Calculations on a single Hf adatom supported on a MoSe2 monolayer sheet with r2SCAN+rVV10 (remark: the adatom is metastable, as it's lower once it enters or rearranges the surface; functionals disagree on its spin) yield a nearest-neighbor Se distance at the lowest-energy site of 2.54 angstrom, an adatom height at the lowest-energy site, relative to the outermost atom of the clean surface of 1.69 angstrom, a Bader charge in the most favourable adsorption site of 1.06 e and an absolute value of the Hirshfeld-projected spin moment on the adatom, most stable site of 1.92 μ_B.